First-principles data

| Formula | Space group | Case | Method | Remark | Surface energy γ [J m⁻²] |
|---|---|---|---|---|---|
| L12-ordered CoPt$_{3}$(111) surface | - | 11.1 Å film | optB88-vdW | doubtful: it includes the strain energy of another functional's geometry | 1.97 |
| BeZn$_{3}$SeTe$_{3}$(010) surface | Cm, #8 | 8.3 Å film | GGA-PBEsol | - | 0.30 |
| ordered Pb$_{2}$CdS$_{1.5}$Se$_{1.5}$(010) surface | C2/m, #12 | 6.2 Å film | LDA | doubtful: it includes the strain energy of another functional's geometry | 0.75 |
| copper tantalum oxide (CuTa$_{2}$O$_{6}$) | Imm2, #44 | (100) face, 11.3 Å film | HSE06 | - | 0.96 |
| CaSc4Pd5 | P4/mmm | (110) surface, 9.4 Å film | vdW-DF3-opt2 | doubtful: it includes the strain energy of another functional's geometry | 1.29 |
| sodium indium bromide (Na$_{4}$InBr$_{5}$) | I4/m, #87 | (100) face, 9.6 Å film | PET-MAD-S 1.6+D3(BJ) (machine-learned potential) | - | 0.25 |
| ruthenium niobium oxide (RuNbO$_{4}$) | P$\bar{4}$2$_{1}$m, #113 | (100) face, 4.8 Å film | HSE06 | - | 1.22 |
| uranium thallium selenide (U$_{2}$TlSe$_{6}$) | Immm, #71 | (100) face, 3.9 Å film | GGA-PBEsol | - | 0.59 |